Relaxed structures from a DFT study of Sn on Ga's site at the As core of the 30° Shockley partial in GaAs (F-43m)

They can include metastable forms and reference structures, such as a clean host or a free molecule. Learned potentials proposed many of the starting structures, and made any amorphous part.

The defect in the dipole's cell (As288Ga287Sn, charge -2, net moment 1 μB), relaxed in r2SCAN:
576
Lattice="21.4436 -19.6645 0.9696 20.3312 19.6645 -0.8532 0 0 16.0337" pbc="T T T"
As 12.497 9.409 -0.36
Ga 28.734 10.252 -0.285
As 17.198 6.133 -0.185
As 24.158 6.129 -0.152
Ga 19.518 6.943 -0.151
Ga 26.464 6.951 -0.204
As 19.494 9.397 -0.162
As 26.436 9.401 -0.207
Ga 14.83 10.217 -0.232
Ga 21.811 10.214 -0.155
As 14.855 12.677 -0.204
Ga 17.262 3.678 -0.122
Ga 24.222 3.677 -0.1
As 21.815 12.667 -0.117
Ga 17.187 13.487 -0.128
Ga 24.13 13.492 -0.145
As 24.16 15.942 -0.067
Ga 15.171 0.412 0.034
As 17.246 15.942 -0.04
Ga 19.577 16.774 -0.009
Ga 26.861 -2.857 0.235
As 12.92 -0.472 0.232
Ga 12.95 -2.938 0.27
As 29.295 -6.936 0.401
Ga 10.71 -6.18 0.439
As 31.642 -3.584 0.394
Ga 31.623 -6.067 0.495
As 10.672 -3.752 0.45
As 8.398 -6.981 0.6
Ga 6.138 -2.882 0.745
Ga 33.998 -2.807 0.863
As 6.228 -0.428 0.981
Ga 3.972 0.414 0.963
As 41.189 -0.427 1.123
Ga 38.913 0.411 1.174
As 4.235 2.871 1.218
As 34.158 -0.365 1.283
Ga 6.608 3.652 1.315
As 6.646 6.125 1.389
Ga 34.49 3.748 1.509
As 34.531 6.188 1.537
Ga 8.984 6.932 1.561
Ga 11.328 10.255 1.617
As 11.417 2.793 1.698
As 32.19 2.998 1.676
As 13.689 6.126 1.721
Ga 29.912 7.009 1.672
As 29.895 9.446 1.693
As 9.42 -0.558 1.795
Ga 13.724 3.663 1.803
Ga 27.681 3.686 1.85
As 27.626 6.142 1.791
Ga 16.015 6.943 1.804
As 16.002 9.402 1.785
As 22.968 9.394 1.845
Ga 18.328 10.215 1.84
Ga 25.278 10.215 1.807
As 25.273 12.662 1.843
As 18.438 2.857 1.905
As 25.385 2.859 1.909
Ga 20.748 3.673 1.916
As 20.685 6.126 1.861
Ga 22.997 6.943 1.853
As 18.343 12.671 1.878
Ga 20.666 13.491 1.898
As 23.224 -0.42 2.044
As 30.042 -0.407 1.953
Ga 18.582 0.405 2.046
Ga 25.522 0.406 2.007
As 20.714 15.945 1.983
Ga 23.037 16.781 1.964
As 16.291 -0.417 2.075
Ga 11.585 0.35 2.145
As 18.727 -16.79 2.215
Ga 21.043 -15.962 2.186
As 21.048 -3.687 2.184
Ga 16.401 -2.872 2.196
Ga 23.358 -2.871 2.189
As 21.11 -13.505 2.258
Ga 16.503 -12.67 2.312
Ga 23.432 -12.688 2.273
As 16.507 -10.221 2.331
As 23.454 -10.23 2.294
Ga 18.816 -9.407 2.29
Ga 25.78 -9.419 2.341
As 18.794 -6.955 2.268
As 25.77 -6.96 2.308
Ga 14.156 -6.157 2.335
Ga 21.105 -6.14 2.255
As 14.113 -3.71 2.283
As 28.052 -3.679 2.283
Ga 30.372 -2.82 2.32
Ga 11.875 -9.412 2.443
As 11.852 -6.969 2.446
Ga 28.094 -6.135 2.378
Ga 32.167 0.658 2.377
As 30.45 -10.254 2.485
As 32.793 -6.932 2.536
Ga 9.53 -2.856 2.469
Ga 7.247 -6.178 2.631
As 7.26 -3.748 2.705
Ga 35.134 -6.149 2.759
As 35.187 -3.691 2.846
Ga 37.545 -2.891 2.944
As 2.836 -0.419 2.97
Ga 0.554 0.415 3.037
Ga 7.563 0.369 2.994
As 37.777 -0.438 3.16
Ga 35.499 0.364 3.252
As 7.785 2.828 3.336
As 35.616 2.852 3.462
Ga 10.155 3.596 3.617
As 10.163 6.083 3.595
Ga 33.379 7.006 3.554
As 12.496 9.41 3.649
Ga 31.085 3.855 3.69
As 31.053 6.269 3.679
Ga 12.49 6.933 3.698
Ga 28.742 10.236 3.723
As 14.934 2.851 3.838
As 28.843 2.866 3.841
As 17.194 6.128 3.823
Ga 26.468 6.957 3.802
As 19.494 9.396 3.845
As 26.437 9.405 3.801
Ga 14.828 10.222 3.776
As 14.848 12.685 3.807
As 21.92 2.854 3.93
Ga 17.251 3.672 3.888
Ga 24.221 3.675 3.907
As 24.163 6.128 3.855
Ga 19.514 6.941 3.857
Ga 21.811 10.215 3.854
As 21.819 12.668 3.891
Ga 17.182 13.49 3.885
Ga 24.135 13.493 3.865
As 24.172 15.946 3.944
Ga 22.058 0.402 4.036
Ga 28.914 0.385 3.977
As 17.236 15.945 3.979
Ga 19.569 16.776 4.003
As 12.81 -0.444 4.132
As 19.764 -0.417 4.052
As 26.632 -0.42 4.053
Ga 15.092 0.401 4.056
As 22.188 -16.786 4.182
Ga 17.579 -15.967 4.236
Ga 24.526 -15.964 4.196
As 17.575 -3.689 4.201
As 24.535 -3.694 4.216
Ga 19.875 -2.869 4.175
As 17.644 -13.508 4.299
As 24.591 -13.504 4.278
Ga 19.956 -12.688 4.269
Ga 26.928 -12.698 4.349
As 19.972 -10.231 4.291
Ga 15.35 -9.409 4.344
Ga 22.288 -9.415 4.293
As 15.328 -6.964 4.327
As 22.272 -6.959 4.268
Ga 17.629 -6.141 4.269
Ga 24.591 -6.148 4.296
Ga 12.934 -2.891 4.282
Ga 26.85 -2.865 4.251
As 13.045 -10.223 4.422
As 26.954 -10.23 4.36
As 29.298 -6.933 4.41
As 31.656 -3.583 4.4
Ga 29.286 -9.409 4.464
Ga 10.691 -6.148 4.467
Ga 31.628 -6.066 4.501
As 10.648 -3.702 4.471
As 8.396 -6.99 4.612
Ga 6.16 -2.897 4.75
Ga 34.036 -2.845 4.857
As 6.312 -0.438 4.933
Ga 32.249 0.654 4.86
Ga 4.034 0.415 4.973
As 41.156 -0.424 5.139
Ga 38.869 0.412 5.209
As 4.243 2.874 5.226
As 34.367 -0.431 5.279
Ga 6.602 3.676 5.316
As 6.645 6.14 5.396
Ga 34.51 3.754 5.481
As 34.538 6.192 5.534
As 32.227 2.978 5.638
Ga 8.988 6.927 5.566
Ga 11.327 10.255 5.625
As 11.394 2.794 5.687
As 13.683 6.118 5.729
Ga 29.907 7.014 5.712
As 29.895 9.447 5.718
Ga 13.716 3.65 5.804
Ga 27.673 3.689 5.828
As 27.621 6.144 5.8
Ga 16.009 6.938 5.811
As 16.001 9.398 5.79
Ga 18.327 10.21 5.847
Ga 25.276 10.21 5.818
As 30.239 -0.349 5.948
As 18.44 2.856 5.91
As 25.379 2.858 5.917
Ga 20.749 3.672 5.924
As 20.685 6.125 5.867
Ga 22.997 6.941 5.859
As 22.966 9.391 5.853
As 18.345 12.666 5.883
As 25.268 12.656 5.856
Ga 20.667 13.489 5.904
Ga 18.593 0.405 6.036
Ga 25.488 0.405 6.041
As 20.717 15.943 5.986
Ga 23.038 16.781 5.97
As 16.308 -0.421 6.051
As 23.202 -0.424 6.064
Ga 11.58 0.355 6.097
As 18.718 -16.789 6.226
Ga 21.039 -15.962 6.197
As 21.045 -3.69 6.193
Ga 16.405 -2.874 6.196
Ga 23.354 -2.874 6.199
As 21.107 -13.504 6.267
Ga 16.509 -12.669 6.316
Ga 23.431 -12.686 6.282
As 16.51 -10.222 6.337
As 23.455 -10.227 6.302
Ga 18.817 -9.407 6.298
As 18.794 -6.956 6.275
As 25.778 -6.952 6.317
Ga 14.161 -6.158 6.333
Ga 21.103 -6.142 6.264
As 14.12 -3.711 6.269
As 28.075 -3.658 6.288
Ga 30.4 -2.782 6.319
Ga 11.882 -9.435 6.439
Ga 25.782 -9.414 6.352
As 11.868 -7.002 6.431
Ga 28.105 -6.121 6.385
As 30.451 -10.258 6.494
As 32.789 -6.932 6.547
Ga 7.242 -6.19 6.643
Ga 9.541 -2.966 6.552
As 7.243 -3.759 6.73
Ga 35.129 -6.147 6.778
As 35.172 -3.688 6.88
Ga 37.523 -2.878 6.961
As 2.846 -0.419 6.953
Ga 0.569 0.415 7.019
Ga 7.39 0.384 6.993
As 9.579 -0.605 7.064
As 37.695 -0.418 7.203
Ga 35.404 0.446 7.334
As 7.76 2.825 7.33
As 35.597 2.904 7.481
Ga 10.147 3.575 7.619
As 10.157 6.068 7.604
Ga 33.38 6.983 7.56
Ga 31.085 3.731 7.676
As 31.073 6.181 7.678
Ga 12.484 6.927 7.703
As 12.494 9.404 7.656
Ga 28.731 10.242 7.734
As 14.943 2.843 7.84
As 28.813 2.886 7.84
As 17.196 6.13 7.829
Ga 26.463 6.946 7.812
As 26.434 9.395 7.811
Ga 14.827 10.213 7.783
As 14.853 12.675 7.812
Ga 28.998 0.443 7.912
As 21.92 2.853 7.94
Ga 17.252 3.675 7.891
Ga 24.222 3.676 7.916
As 24.157 6.127 7.864
Ga 19.515 6.942 7.864
As 19.492 9.396 7.854
Ga 21.81 10.213 7.862
As 21.813 12.666 7.901
Ga 17.185 13.486 7.888
Ga 24.127 13.491 7.876
As 26.699 -0.409 8.031
Ga 15.158 0.392 8.046
As 17.243 15.941 7.975
As 24.159 15.941 7.955
Ga 19.575 16.774 8.005
As 12.899 -0.445 8.076
As 19.754 -0.419 8.059
Ga 22.044 0.4 8.051
As 22.191 -16.786 8.188
Ga 24.527 -15.964 8.206
As 17.574 -3.692 8.207
As 24.542 -3.687 8.223
Ga 19.873 -2.871 8.183
Ga 17.58 -15.96 8.25
As 17.641 -13.502 8.31
As 24.591 -13.504 8.285
Ga 19.955 -12.685 8.279
As 19.972 -10.228 8.3
Ga 22.289 -9.412 8.302
As 15.327 -6.972 8.329
As 22.275 -6.956 8.276
Ga 17.627 -6.144 8.277
Ga 24.595 -6.143 8.304
Ga 12.953 -2.901 8.272
Ga 26.86 -2.857 8.252
Ga 26.928 -12.702 8.362
As 13.042 -10.241 8.43
As 26.954 -10.234 8.371
Ga 15.347 -9.419 8.35
As 29.294 -6.934 8.419
As 31.641 -3.583 8.411
Ga 29.285 -9.41 8.47
Ga 10.733 -6.259 8.474
Ga 31.622 -6.066 8.512
As 10.72 -3.855 8.477
As 8.399 -6.993 8.623
Ga 6.134 -2.873 8.765
Ga 33.998 -2.806 8.88
As 6.206 -0.417 8.973
Ga 3.953 0.412 9.001
As 41.187 -0.427 9.125
Ga 38.912 0.412 9.182
As 4.225 2.869 9.241
As 34.159 -0.364 9.298
Ga 6.596 3.648 9.333
As 6.643 6.121 9.409
Ga 34.49 3.749 9.525
As 34.529 6.189 9.554
Ga 8.982 6.925 9.569
Ga 11.327 10.253 9.632
As 11.415 2.79 9.691
As 32.189 2.997 9.693
As 13.687 6.121 9.733
Ga 29.911 7.001 9.689
As 29.897 9.436 9.711
Ga 13.728 3.657 9.8
As 27.625 6.137 9.808
Ga 16.014 6.94 9.818
As 16 9.399 9.8
Ga 25.277 10.212 9.824
As 9.476 -0.628 9.939
As 18.442 2.856 9.915
As 25.384 2.857 9.926
Ga 20.749 3.673 9.93
Ga 27.68 3.683 9.867
As 20.686 6.126 9.876
Ga 22.997 6.942 9.869
As 22.966 9.392 9.862
Ga 18.326 10.212 9.856
As 18.339 12.668 9.894
As 25.27 12.657 9.861
Ga 20.66 13.488 9.914
As 30.041 -0.407 9.971
Ga 11.668 0.346 10.03
Ga 25.52 0.405 10.025
As 20.704 15.942 9.999
Ga 23.023 16.776 9.982
As 16.326 -0.425 10.064
As 23.223 -0.42 10.062
Ga 18.605 0.406 10.052
As 18.725 -16.789 10.231
Ga 21.042 -15.961 10.204
As 21.047 -3.687 10.201
Ga 16.415 -2.879 10.208
Ga 23.357 -2.872 10.206
As 21.108 -13.504 10.274
Ga 16.502 -12.671 10.33
Ga 23.432 -12.688 10.29
As 16.507 -10.222 10.348
As 23.453 -10.23 10.311
Ga 18.815 -9.408 10.306
As 18.794 -6.955 10.284
As 25.77 -6.961 10.327
Ga 14.168 -6.17 10.34
Ga 21.104 -6.141 10.272
As 14.131 -3.722 10.267
As 28.051 -3.679 10.3
Ga 30.371 -2.82 10.337
Ga 25.779 -9.421 10.362
Ga 28.093 -6.136 10.396
Ga 32.167 0.657 10.394
As 30.449 -10.26 10.5
Ga 11.89 -9.46 10.459
As 11.884 -7.034 10.464
Ga 9.568 -2.983 10.471
As 32.792 -6.934 10.552
Ga 7.243 -6.178 10.649
As 7.254 -3.746 10.726
Ga 35.133 -6.15 10.775
As 35.186 -3.692 10.862
Ga 37.543 -2.891 10.96
As 2.794 -0.424 10.984
Ga 7.497 0.328 11.023
Ga 0.525 0.416 11.049
As 37.778 -0.438 11.173
Ga 35.5 0.365 11.267
As 7.782 2.796 11.345
As 35.615 2.854 11.48
Ga 10.137 3.593 11.594
As 10.162 6.08 11.608
Ga 33.382 6.997 11.579
Ga 31.085 3.853 11.708
As 31.053 6.266 11.698
Ga 12.492 6.931 11.708
As 12.495 9.407 11.664
Ga 28.74 10.232 11.737
As 14.944 2.851 11.844
As 17.197 6.129 11.838
Ga 26.467 6.953 11.818
As 26.436 9.4 11.817
Ga 14.827 10.221 11.792
As 14.846 12.684 11.824
As 21.919 2.854 11.947
As 28.843 2.865 11.859
Ga 17.261 3.675 11.9
Ga 24.22 3.673 11.924
As 24.162 6.126 11.871
Ga 19.517 6.941 11.873
As 19.493 9.395 11.862
Ga 21.81 10.212 11.87
As 21.814 12.665 11.907
Ga 17.18 13.489 11.902
Ga 24.128 13.489 11.88
As 12.914 -0.486 12.016
Ga 15.171 0.406 12.044
Ga 28.914 0.384 11.995
As 17.232 15.944 11.996
As 24.161 15.938 11.957
Ga 19.563 16.775 12.02
As 19.765 -0.417 12.072
As 26.63 -0.42 12.071
Ga 22.058 0.402 12.055
As 22.183 -16.786 12.201
Ga 24.522 -15.963 12.22
As 17.579 -3.691 12.22
As 24.534 -3.693 12.235
Ga 19.878 -2.869 12.193
Ga 17.578 -15.966 12.253
As 17.642 -13.507 12.317
As 24.588 -13.504 12.296
Ga 19.954 -12.687 12.287
As 19.97 -10.23 12.309
Ga 22.286 -9.414 12.311
As 15.33 -6.963 12.345
As 22.27 -6.959 12.286
Ga 17.632 -6.143 12.288
Ga 24.589 -6.147 12.314
Ga 12.955 -2.947 12.269
Ga 26.849 -2.865 12.269
Ga 26.929 -12.709 12.374
As 26.955 -10.239 12.38
Ga 15.351 -9.409 12.363
As 29.298 -6.937 12.426
As 31.656 -3.584 12.417
As 13.05 -10.234 12.454
Ga 29.286 -9.413 12.48
Ga 10.719 -6.216 12.466
Ga 31.627 -6.068 12.518
As 10.688 -3.792 12.472
As 8.4 -6.996 12.625
Ga 6.136 -2.875 12.765
Ga 34.036 -2.845 12.873
Ga 32.251 0.653 12.878
As 6.224 -0.425 12.991
Ga 3.968 0.409 12.989
As 41.146 -0.424 13.159
Ga 38.862 0.411 13.227
As 4.236 2.866 13.246
As 34.37 -0.432 13.296
Ga 6.613 3.632 13.345
As 6.647 6.109 13.418
Ga 34.511 3.753 13.503
As 34.538 6.192 13.56
Ga 8.984 6.918 13.583
Ga 11.326 10.252 13.642
As 9.293 -0.637 13.731
As 11.413 2.911 13.709
As 32.227 2.977 13.656
As 13.693 6.136 13.745
Ga 29.907 7.015 13.729
As 29.895 9.449 13.734
Ga 13.77 3.679 13.821
Ga 27.672 3.69 13.845
As 27.621 6.144 13.817
Ga 16.021 6.948 13.827
As 16.004 9.404 13.807
Ga 25.277 10.211 13.833
As 18.441 2.857 13.927
As 25.378 2.859 13.935
Ga 20.751 3.672 13.941
As 20.686 6.125 13.884
Ga 22.998 6.941 13.875
As 22.966 9.392 13.87
Ga 18.33 10.213 13.863
As 18.344 12.667 13.9
As 25.268 12.656 13.868
Ga 20.665 13.488 13.921
As 30.241 -0.35 13.965
As 20.712 15.941 14.003
Ga 23.032 16.777 13.984
As 16.308 -0.423 14.075
As 23.199 -0.423 14.085
Sn 11.616 0.317 14.127
Ga 18.597 0.407 14.059
Ga 25.486 0.405 14.06
As 18.714 -16.79 14.244
Ga 21.035 -15.962 14.215
As 21.043 -3.688 14.213
Ga 16.412 -2.878 14.216
Ga 23.352 -2.873 14.217
As 21.106 -13.504 14.284
Ga 16.508 -12.667 14.335
Ga 23.43 -12.685 14.3
As 23.455 -10.226 14.319
Ga 18.816 -9.407 14.317
As 18.793 -6.955 14.296
As 25.778 -6.953 14.333
Ga 21.102 -6.141 14.282
As 14.122 -3.707 14.289
As 28.075 -3.659 14.305
Ga 30.4 -2.783 14.336
As 16.508 -10.219 14.359
Ga 25.783 -9.415 14.368
Ga 14.161 -6.159 14.353
Ga 28.105 -6.122 14.402
As 30.45 -10.265 14.51
Ga 11.884 -9.435 14.47
As 11.869 -7.001 14.465
Ga 9.535 -2.926 14.492
As 32.788 -6.934 14.563
Ga 7.241 -6.182 14.653
As 7.242 -3.753 14.733
Ga 35.128 -6.148 14.795
As 35.172 -3.689 14.898
Ga 37.523 -2.879 14.98
As 2.818 -0.423 14.98
Ga 0.55 0.416 15.046
Ga 7.539 0.326 15.094
As 37.696 -0.419 15.225
Ga 35.406 0.444 15.354
As 7.795 2.798 15.37
As 35.598 2.901 15.5
As 10.162 6.084 15.627
Ga 33.378 6.991 15.585
Ga 10.147 3.599 15.686
Ga 31.086 3.733 15.693
As 31.073 6.184 15.696
Ga 12.492 6.934 15.726
Ga 28.999 0.443 15.929
As 14.945 2.857 15.869
As 28.814 2.888 15.857
As 26.7 -0.408 16.048
As 21.919 2.854 15.958
As 19.744 -0.417 16.087
Ga 22.038 0.401 16.072
As 22.189 -16.786 16.204
Ga 24.527 -15.963 16.221
As 17.569 -3.689 16.233
As 24.543 -3.686 16.24
Ga 19.87 -2.87 16.204
Ga 17.579 -15.96 16.268
As 17.642 -13.503 16.328
As 24.591 -13.504 16.301
Ga 19.955 -12.685 16.297
As 19.973 -10.228 16.317
Ga 22.29 -9.412 16.319
As 22.275 -6.956 16.294
Ga 17.624 -6.143 16.298
Ga 24.595 -6.142 16.319
Ga 26.93 -12.706 16.376
As 26.955 -10.237 16.385
Ga 15.344 -9.411 16.371
As 15.32 -6.962 16.356
As 13.038 -10.229 16.462
Ga 29.285 -9.412 16.486
